Computed values

Q: What does HSE06 give for F6MgZn2 (P-31m, No. 162)?
A: The calculated band gap Eg is 7.0 eV.

Task: estimate the WC result for MnRh2Ta (P4/mmm, No. 123).
Answer: calculated band gap Eg 0.0 eV